Computed values

SrTi(BO3)2 in R-3, (10-14) surface, ending in O over O and B by r²SCAN => surface energy 0.73 J/m2
cubic In2O3, (C_{O}–Al_{In}) defect complex by PBE0 (remark: the host may rearrange around C_O(+4)) => binding energy (positive if they attract) (Al_In(0) + C_O(+4) → Al_In–C_O(+4)) 0.90 eV
MgS2O7(01-1) surface in P-1, #2, O termination above S and O, from the bulk band edges by HSE => electron affinity 2.70 eV
MgCdSe2 in R3m, interstitial Se by r²SCAN+rVV10 with HSE06 band edges => transition level above valence band (+2/+1) 0.10 eV, transition level below conduction band (+2/+1) 2.21 eV, transition level above valence band (+1/0) 0.19 eV, transition level below conduction band (+1/0) 2.12 eV
Y(SeO3)F in P21/m, #11, Zr_{Y} defect, defect formation energy minimized over growth conditions by r²SCAN with HSE06 band edges => formation energy with Fermi level at valence band top (charge +1) -1.57 eV, formation energy with Fermi level at valence band top (charge -1) 5.63 eV
B1 MgO, (Ga_{Mg}–Al_{Mg}) defect complex by HSE => binding energy (positive if they attract) (Al_Mg(+1) + Ga_Mg(+1) → Al_Mg–Ga_Mg(+2)) -0.41 eV, binding energy (positive if they attract) (Al_Mg(+1) + Ga_Mg(-1) → Al_Mg–Ga_Mg(0)) 0.37 eV
Ca4AuSn3(001) surface in P4/mmm, #123, a half-occupied layer of Ca termination above Sn, Ca and Sn by r²SCAN => work function 1.70 eV
Zr5Te8 in C2/m, (11-1) surface, ending in 2 Te over Zr2Te2 by r²SCAN+rVV10 => work function 4.36 eV
monoclinic HfMo2O8 in C2/c, #15, Hf_{i} defect, defect formation energy minimized over growth conditions by r²SCAN with HSE06 band edges => formation energy with Fermi level in mid gap 0.25 eV
AgZn2InTe4 in I-42m, interstitial H, in the growth that favours it most by r²SCAN+rVV10 with HSE06 band edges => formation energy with Fermi level at valence band top (charge +1) 1.17 eV, formation energy with Fermi level at valence band top (charge -1) 2.89 eV
NaMn3Br8 in C2/m by r²SCAN+U+rVV10 => layer net moment 14 μB per formula unit, layer thickness between outermost nuclei 3.13 Å, layer spacing in the crystal 6.15 Å, shortest contact between layers 3.74 Å
ZnInAsTe in R3m, #160, H_{i} defect, defect formation energy minimized over growth conditions by r²SCAN+rVV10 with HSE06 band edges (remark: further charges may be stable) => formation energy with Fermi level at valence band top (charge +1) 1.24 eV, formation energy with Fermi level at valence band top (charge -1) 3.10 eV
ScHf6N8 in Fm-3m, (110) surface, ending in half a plane of Hf4N4 over ScHf2N4 by r²SCAN => work function 3.54 eV
Cu2CdSiSe4(001) surface in I-42m, #121, a half-occupied layer of Cu termination above 2 Se, from the bulk band edges by HSE => electron affinity 3.84 eV
ZnS, interstitial boron (B_{i}) diffusion, zinc-blende, q = -1 by r²SCAN (remark: this method missed its lab check) => migration barrier (in all three dimensions) 0.70 eV
monoclinic HfO2 in P21/c, Sn on Hf's site next to Sr on Hf's site by PBE0 (remark: the host may rearrange around Sn_Hf–Sr_Hf(0)) => transition level above valence band (0/-2) 1.70 eV
Nb3TeI4Cl3 in P3m1, #156 by r²SCAN+rVV10 => volume 29.4 Å³/atom
Ba2ZnO3(010) surface in C2/c, #15, 2 Ba termination above 2 O, from the bulk band edges by HSE => ionization energy 3.48 eV
Hg2Cd in I4/mmm, (110) surface, ending in Hg2Cd over Hg2Cd by r²SCAN => tensile surface stress averaged over directions 0.5 N/m
Sr2YAg5S6 in C2/m, #12, Sr_{Ag} defect, 2a position (0, 0, 0), optimal growth conditions for forming this defect by r²SCAN with HSE06 band edges (remark: further charges may be stable) => formation energy with Fermi level at valence band top (charge +1) 0.14 eV, formation energy with Fermi level at valence band top (charge -1) 4.45 eV
cuprite (Cu2O), F_{O} defect by HSE => emission width at 300 K (electron capture at charge 0) 0.20 eV
Ba2LaSbO6 in R-3, #148, Ba_{La} defect by r²SCAN with HSE06 band edges => zero phonon line (electron capture at charge 0) 4.74 eV, relaxation energy (electron capture at charge 0) 1.40 eV, mean phonon energy (electron capture at charge 0) 50 meV, lower bound on the Huang Rhys factor (electron capture at charge 0) 27.9, classical barrier to nonradiative capture (electron capture at charge 0) 1.98 eV, emission peak if radiative (electron capture at charge 0) 3.33 eV
Sc2Ni2In in P4/mbm, (110) surface, ending in 2 In over Sc and, on the other side, ending in Sc over Ni by r²SCAN => mean surface energy 1.62 J/m², mean tensile surface stress averaged over directions 1.1 N/m
InGaZnO4 in P2/m, #10, (Zn_{Ga}–W_{In}) defect complex, chemically ordered alloy by PBE0 (remark: W_In(+3) may not be converged) => binding energy (positive if they attract) (W_In(+3) + Zn_Ga(-1) → W_In–Zn_Ga(+2)) 0.95 eV
monoclinic ZrO2, (Hf_{Zr}–Cl_{O}) defect complex by r²SCAN (remark: Cl_O–Hf_Zr(+3) has rearranged away from the named sites; the host may rearrange around Cl_O–Hf_Zr(+3)) => metastable transition level above valence band (+3/+2) -0.15 eV
Si-I, (Sb_{Si}–P_{Si}) defect complex by HSE => binding energy (positive if they attract) (P_Si(+1) + Sb_Si(+1) → P_Si–Sb_Si(+2)) -0.58 eV, binding energy (positive if they attract) (P_Si(+1) + Sb_Si(+1) + e⁻ → P_Si–Sb_Si(+1)) -0.17 eV, binding energy (positive if they attract) (P_Si(+1) + Sb_Si(+1) + 2 e⁻ → P_Si–Sb_Si(0)) 0.21 eV
Ga4AsP3 in P-43m, #215, neutral V_{As} defect, As-rich limit by r²SCAN => defect formation energy 3.90 eV
AuSb2F12(101) surface in P-1, #2, 2 F termination above F by r²SCAN+rVV10 => tensile surface stress averaged over directions 0.1 N/m
wurtz-stannite Cu2MgSiS4, Zn_{Cu} defect, defect formation energy minimized over growth conditions by r²SCAN with HSE06 band edges => formation energy with Fermi level in mid gap 1.27 eV
MoN2 in P63/mmc, #194, V_{N} defect by r²SCAN with HSE06 band edges => zero phonon line (electron capture at charge 0) 0.92 eV, relaxation energy (electron capture at charge 0) 0.09 eV, mean phonon energy (electron capture at charge 0) 54 meV, lower bound on the Huang Rhys factor (electron capture at charge 0) 1.6, classical barrier to nonradiative capture (electron capture at charge 0) 2.06 eV, emission peak if radiative (electron capture at charge 0) 0.84 eV
MgZnSn2As4(001) surface in I-4, #82, a half-occupied layer of As termination above MgSn, from the bulk band edges by HSE => electron affinity 4.41 eV
KSb2Se4(10-1) surface in P-1, #2, K termination above Se by r²SCAN+rVV10 => surface energy 0.24 J/m2